DFT results

compound; space group; theory; energy of formation [eV/atom]
FrCsKLaI6; F-43m; r2SCAN meta-GGA; -1.89